Computed values

Formula & Space group & Method & Result \\
\hline
tetragonal Cs₂NaYBi₂ & P4̄m2 & r2SCAN+rVV10 & volumetric mass density 5.28 g/cm^3; E_hull (compound itself excluded from the hull) 29 meV/atom; cohesive energy per atom 2.77 eV atom⁻¹ \\
rhombohedral Ba₂Sr(PO₄)₂ & R3̄m & r²SCAN & volumetric mass density 4.97 g/cm^3; cohesive energy per atom 5.87 eV atom⁻¹ \\